* orthorhombic GeHfO4 (space group Cmmm, #65): DFT-PBE directionally averaged hole effective mass (harmonic mean) 1.742 mₑ, polycrystalline shear modulus in the Voigt-Reuss-Hill approximation 110.2 GPa, Young's modulus (Voigt–Reuss–Hill average) 281.0 GPa, Poisson's ratio (Voigt–Reuss–Hill average) 0.274, aggregate compressional wave velocity VP 6.767 km/s
* monoclinic Zn3CdO4 (space group Cm, #8), +2% uniaxial strain along [100]: GLLB-SC directionally averaged hole effective mass (harmonic mean) 0.615 mₑ